Computed values

crystal & space group & case & method & remark & result & observed \\
\hline
InSbO3 & R3m & - & GGA-PBEsol & - & static dielectric constant 10 & - \\
zinc blende indium(III) phosphide & - & - & r2SCAN meta-GGA & - & calculated max. energy gap near E$_F$ 1.029 eV; calculated HOMO-LUMO gap 1.029 eV & band gap = 1.34 eV (zincblende, 300 K, direct) \\
RhIr$_4$ & R-3m & (10-11) surface plane, 4.7 Å thick & mBEEF & - & mean density of states in a window of roughly ±0.2 eV centred on E$_F$ 1.455 states/eV per atom & - \\
RhPt2Ni2Al5 & P4/mmm & (110) surface, 8.3 Å film & SOGGA & - & mean density of states in a window of roughly ±0.2 eV centred on E$_F$ 0.422 states/eV per atom & - \\
AlGa$_2$P$_2$Sb & Cm & (010) surface plane, 6.0 Å thick & HSE06 hybrid DFT & - & mean nearest-neighbour (NN) spacing 2.393 Å; extent of the slab's atomic coordinates along the surface normal 4.794 Å; shortest interatomic distance 2.320 Å & - \\
FeIr2Ni & I-4m2 & - & GGA-PBEsol & - & c$_{12}$ 211.2 GPa; c$_{13}$ 210.8 GPa; c$_{33}$ 466.6 GPa; c$_{44}$ 177.9 GPa; maximum local spin moment 2.265 μB; Poisson's ratio (Hill) 0.283 & - \\
SnNi$_2$Zr$_2$ & P4$_2$/mnm & neutral vacant Ni site (Va$_{Ni}$), simulation box of 40 atoms & GGA-PBEsol & - & mean density of states in a window of roughly ±0.4 eV centred on E$_F$ 0.584 states/eV per atom & - \\
La$_2$Mg$_5$Ca & I4/mmm & (100) surface plane, 9.9 Å thick & HSE06 hybrid DFT & - & calculated band gap 0.0 eV & - \\
Al$_2$Cu$_5$V & Pmmm & neutral vacant vanadium site (Va$_{V}$), simulation box of 32 atoms & PBEsol+DMFT & - & highest long-lived on-site d-electron moment in the paramagnetic (PM) phase 1.965 μB; maximum instantaneous local moment of a d shell 2.635 μB & - \\
PtCoFe$_{14}$ & Pm-3m & neutral vacant Fe site (Va$_{Fe}$) (site 2 of 3), simulation box of 32 atoms & r2SCAN meta-GGA & doubtful: the result may have an error that comes from the set-up or the analysis & average outward displacement of the defect's nearest neighbors -0.038 Å & - \\
SrAuAs & P63/mmc & (11-20) surface, 11.1 Å film & GGA-PBEsol & - & E$_{surf}$ 0.9 J m⁻² & - \\
AgEuP & P6$_3$/mmc & Bi on the P site (Bi$_{P}$), 1-in-8 replacement & r2SCAN meta-GGA & - & substitution energy 1.1 eV & - \\